crystal; space group; functional; E_f [eV atom⁻¹]; experiment
Hg5TeS4; P3m1; r2SCAN+rVV10; -0.2; -
CoAl4; Imma, No. 74; r²SCAN; -0.3; CoAl4 (γ): formation enthalpy = -161 kJ/mol